Computed values

r2SCAN predicts that GeNa2O4Zn(011) surface [Pc, monoclinic] (remark: may be polar) has a γ_surf of 0.78 J m⁻².